First-principles data

## amorphous InGaZnO4 with a low mass density of 5.53 g cm⁻³, In atom (with a share of the trapped electrons; neighbours O at 2.11, 2.14, 2.21, 2.24 and 2.34 Å; nearest metal In at 3.03 Å; 4.46 Å from the defect) at interstitial H (charge -1; as a hydroxyl; nearest metals Ga at 2.4 Å, In at 2.8 Å, In at 2.8 Å, Ga at 2.9 Å and Zn at 2.9 Å)
DFT-r2SCAN results
remark: a learned potential made the glass; it may ionize in a larger cell; metals trap two of the electrons, and in HSE06 such forms are almost never as stable as charge +1; includes a lasting rearrangement of the glass
gain of s electrons in the atom's sphere (relative to the same atom without the defect): 0.05